formula & system & functional & remark & distortion energy of the sheet [eV] \\
\hline
one Cs atom on suspended single-layer 1H-WSe$_{2}$ with two vertically aligned Se vacancies, one per face & at the transition state for passing through & r²SCAN+rVV10 & - & 5.99 \\
single In adatom on a free-standing pristine 1H-TaS$_{2}$ monolayer & at the transition state for passing through & rev-vdW-DF2 & - & 5.85 \\
one Sr atom on free-standing pristine monolayer 1T-TiS2 & at the transition state for passing through & r²SCAN+rVV10 & - & 5.45 \\
one Mo atom on free-standing pristine monolayer 1H-NbS2 & at the transition state for passing through & rev-vdW-DF2 & - & 5.46 \\
one Cr atom on free-standing monolayer graphene with a V2 defect singly H-terminated at all 4 rim sites & at the transition state for passing through & r²SCAN+rVV10 & - & 1.40 \\
isolated Ag atom on suspended defect-free single-layer 2H-WSe$_{2}$, strained 2% biaxially in tension & at the transition state for passing through & r²SCAN+rVV10 & - & 5.17 \\
single Na atom on suspended single-layer 1T-PtS$_{2}$ with one V_S in the top face & at the transition state for passing through & r²SCAN+rVV10 & - & 3.84 \\
one Sb atom on free-standing pristine monolayer 1T-HfS2 & at the transition state for passing through & r²SCAN+rVV10 & - & 4.88 \\
one Al adatom on free-standing monolayer 1H-MoS$_{2}$ with a 21.8° pentagon-heptagon tilt boundary containing Mo-Mo bonds & at the transition state for passing through & r²SCAN+rVV10 & the top is a crossing of two electronic states & 0.30 \\
one Co atom on free-standing graphene with a six-atom hole (one ring) whose 6 rim atoms are replaced by O & at the transition state for passing through & r²SCAN+rVV10 & - & 4.72 \\
lone Cu atom on unsupported monolayer 1H-MoS$_{2}$ with one S vacancy on the upper face, under 4% in-plane biaxial tension & at the transition state for passing through & r²SCAN+rVV10 & the top is a crossing of two electronic states & 2.70 \\
one Cu atom on a perfect InSe monolayer without a substrate & at the transition state for passing through & r²SCAN+rVV10 & - & 0.58 \\
Al single atom on a free-standing 1H-WSe$_{2}$ monolayer with a single O-for-Se substitution in the top Se layer & at the transition state for passing through & r²SCAN+rVV10 & - & 5.55 \\
lone ruthenium atom on a free-standing one-layer 1H-WSe$_{2}$ membrane with one missing Se atom in the top face & at the transition state for passing through & r²SCAN+rVV10 & - & 5.96 \\
single Rh atom on free-standing ML h-BN with an N-rich 5-7 tilt grain boundary (N-N bonds, misorientation 21.8°) & at the transition state for passing through & r²SCAN+rVV10 & the highest hop lies on one face, not in the crossing & 2.16 \\
one Cr atom on suspended single-layer 1H-MoS$_{2}$ with two vertically aligned S vacancies, one per face & at the transition state for passing through & r²SCAN+rVV10 & the top is a crossing of two electronic states & 3.01 \\
single In atom on Se-deficient freestanding monolayer 1H-WSe$_{2}$, two neighbouring Se atoms removed from the top surface & at the transition state for passing through & r²SCAN+rVV10 & - & 5.62 \\
single Au adatom on a free-standing pristine 1H-WS$_{2}$ monolayer & at the transition state for passing through & r²SCAN+rVV10 & - & 8.65 \\
single Fe atom on freestanding GaS monolayer with one S vacancy in the top S layer & at the transition state for passing through & r²SCAN+rVV10 & - & 1.10 \\
one titanium atom on an unsupported 1H-MoS$_{2}$ monolayer with two neighbouring columns of sulfur removed & at the transition state for passing through & r²SCAN+rVV10 & - & 3.61 \\
single Pd atom on Se-deficient freestanding monolayer 1H-WSe$_{2}$, two neighbouring Se atoms removed from the top surface & at the transition state for passing through & r²SCAN+rVV10 & - & 4.37 \\
single Zn atom on Se-deficient freestanding monolayer 1H-WSe$_{2}$, two neighbouring Se atoms removed from the top surface & at the transition state for passing through & r²SCAN+rVV10 & - & 4.43 \\
single Sn adatom on free-standing monolayer h-BN containing a B monovacancy with its 3 edge atoms substituted by O & at the transition state for passing through & r²SCAN+rVV10 & - & 9.53 \\
single Cd atom on suspended single-layer 1T-PtSe$_{2}$ with one V_Se in the top face & at the transition state for passing through & r²SCAN+rVV10 & - & 4.85 \\
one Fe atom on defect-free freestanding single-layer 1T-HfSe$_{2}$ & at the transition state for passing through & r²SCAN+rVV10 & - & 2.29 \\
one Ti atom on free-standing pristine monolayer 1H-NbS2 & at the transition state for passing through & rev-vdW-DF2 & - & 5.05 \\
one Ag atom on free-standing monolayer 1H-MoS2 with one S vacancy in the upper face, at 2% biaxial tension & at the transition state for passing through & r²SCAN+rVV10 & - & 4.96 \\
one K atom on unsupported monolayer hexagonal BN containing a Stone-Wales defect & at the transition state for passing through & r²SCAN+rVV10 & the atom heals the defect & 5.75 \\
single Sn adatom on a free-standing pristine 1H-WS$_{2}$ monolayer & at the transition state for passing through & r²SCAN+rVV10 & - & 9.14 \\
one Mo atom on free-standing pristine monolayer h-BN, at 4% biaxial tension & at the transition state for passing through & r²SCAN+rVV10 & - & 10.99 \\
single W adatom on a free-standing pristine 1H-WS$_{2}$ monolayer & at the transition state for passing through & r²SCAN+rVV10 & - & 10.10 \\
one Mo atom on suspended single-layer 1H-WSe$_{2}$ with two vertically aligned Se vacancies, one per face & at the transition state for passing through & r²SCAN+rVV10 & - & 4.20 \\